Formula; System; Theory; Remark; Energy relative to AbA BaaB stacking [meV per unit cell]
bilayer of GaSe-type Ga2SSe (S-Ga-Ga-Se from the bottom) on H-MoTe2 in AbA CbbC stacking; stacking order: bottom → top, anions: uppercase, in-plane lattices: strained to match; HSE06-D3(BJ) on r2SCAN+rVV10 geometries; "not checked against measurements; sensitive to the layer spacing, which this method didn't relax"; 10.99